Computed values

monoclinic ZrO2 in P21/c, La on Zr's site next to Ta on Zr's site, charge +1, spin 1/2, about C1 symmetry, nucleus: Zr with 7 O at 2.01 to 2.38 Å, 2.22 Å from the atom with the most spin by DD-PBE0 on HSE06 geometries (remark: hardly checked against measurements for such a metal; a lower, rearranged state exists; the isotropic part is numerically unsure by about 3 MHz; the isotropic part lacks core polarization) => isotropic ⁹¹Zr hyperfine coupling a 2.17 MHz
HfZrO4 in Pc, Sr on Hf's site next to Sr on Hf's site, polar orthorhombic phase, Hf and Zr in alternate (001) planes, charge -1, spin 1/2, about C1 symmetry, nucleus: Zr with 7 O at 2.03 to 2.38 Å, 2.11 Å from the atom with the most spin by DFT-HSE06 (remark: this charge is never the stable one; the isotropic part is numerically unsure by about 3 MHz; the isotropic part lacks core polarization) => isotropic ⁹¹Zr hyperfine coupling a 14.7 MHz